Simulation summary

DFT (r2SCAN) predicts that cristobalite-like boron phosphate has a cell parameter a of 4.351 Å and a c lattice constant of 6.659 Å. Experimentally, it has a = 4.341, c = 6.653 Å (H0_7).
DFT-PBEsol predicts that F substituting for O (4-fold site) in monoclinic HfO2 (space group P21/c) (6.25% F) has a cell parameter a of 5.104 Å, a cell length b of 5.156 Å, a c lattice constant of 5.291 Å, a ⟨d⟩ from the doped site to its 4 NNs of 2.274 Å and a change in average atomic volume of 1.068 %.
DFT (r2SCAN) predicts that Sr2TiTaO6 (space group P4/mmm, tetragonal) has a cell parameter a of 3.984 Å and a c lattice constant of 7.971 Å.
DFT-PBEsol predicts that the O_N defect in Ga2NP (space group R3m, rhombohedral) (site fraction 1/7) has a cell parameter a of 3.590 Å, a c lattice constant of 17.33 Å and a change in average atomic volume of 2.564 %.
DFT (r2SCAN) gives Ge2AlSi13 (space group P1, triclinic) (intermediate defect pair) a cell parameter a of 8.692 Å, a cell length b of 8.746 Å, a c lattice constant of 10.31 Å and a d_min(Al–Al) of 3.749 Å.
DFT-PBEsol predicts that the Si_Al defect in WZ aluminum arsenide (site fraction 1/24) has a cell parameter a of 4.007 Å, a c lattice constant of 6.553 Å, a ⟨d⟩ from the doped site to its 4 NNs of 2.413 Å and a change in average atomic volume of -0.215 %.
DFT-PBEsol gives ordered Sn0.5Ge0.5 (space group I-4m2, tetragonal) ((001) biaxial strain, ε_∥ = +1.5%) a cell parameter a of 4.385 Å and a c lattice constant of 6.031 Å.
DFT-PBEsol predicts that the Cu_Mn defect in MnAu (space group Pm-3m, cubic) (site fraction 1/16) (remark: not the ground state) has a cell parameter a of 3.148 Å, a ⟨d⟩ from the doped site to its 8 NNs of 2.726 Å and a change in average atomic volume of -0.679 %.